DFT results

crystal, symmetry, method, result
PdSe, P4_2/mbc, DFT (r2SCAN), electron density of states mass 0.79 m_e; effective density of conduction states at 300 K 1.8e+19 per cm³; distance to the next conduction band 0.00 eV; hole mass 1.6 m_e; hole density of states mass 1.7 m_e; effective density of valence states at 300 K 5.5e+19 per cm³
VCd2Cl6, R-3, r2SCAN+U+rVV10, electron density of states mass 0.47 m_e; effective density of conduction states at 300 K 8.1e+18 per cm³; distance to the next conduction band of its spin 0.62 eV; hole mass 11 m_e; hole density of states mass 9.4 m_e; effective density of valence states at 300 K 7.2e+20 per cm³
C2H5KN3O4PS, P-1, r2SCAN+rVV10, electron density of states mass 5.5 m_e; effective density of conduction states at 300 K 3.3e+20 per cm³; distance to the next conduction band 0.34 eV; hole mass 27 m_e; hole density of states mass 17 m_e; effective density of valence states at 300 K 1.7e+21 per cm³
stannite CdCu2GeTe4, -, r2SCAN+rVV10, electron density of states mass 0.32 m_e; effective density of conduction states at 300 K 4.6e+18 per cm³; distance to the next conduction band 1.40 eV; hole mass 0.48 m_e; hole density of states mass 1.3 m_e; effective density of valence states at 300 K 3.7e+19 per cm³